We ran r2SCAN+rVV10 on MoSSe bilayer sliding from AbA BcB to AbA CaC stacking, lower layer S-Mo-Se and upper layer Se-Mo-S from the bottom (at 4 GPa vertical pressure, sites listed from the bottom up, capitals for anions) (remark: not checked against measurements) and found that its cell parameter a (kept at the isolated-layer value) is 3.236 angstrom, its magnitude of the vacuum-level difference across a freestanding MoSSe layer on this lattice is 0.741 V, its change in the electrostatic potential discontinuity, top-side minus bottom-side vacuum is 152.5 mV, its switchable 2D polarization (half the absolute change in out-of-plane dipole moment per unit area) is 0.675 pC/m, its energy barrier for interlayer sliding is 35.11 meV per unit cell and its area-normalized sliding barrier is 3.873 meV/Å².

We ran optB86b-vdW on parallel bilayer WSi₂N₄, AbBcBbA BcCaCcB → AbBcBbA CaAbAaC sliding (at 2 GPa vertical pressure, sites listed from the bottom up, capitals for anions) (remark: not checked against measurements) and found that its cell parameter a (kept at the isolated-layer value) is 2.908 angstrom, its change in the electrostatic potential discontinuity, top-side minus bottom-side vacuum is -412.6 mV, its switchable 2D polarization (half the absolute change in out-of-plane dipole moment per unit area) is 1.826 pC/m, its maximum shear stress along the interlayer sliding path is 774 MPa, its C11 component of the monolayer's 2D stiffness tensor is 559.0 N/m and its C12 component of the monolayer's 2D stiffness tensor is 156.9 N/m.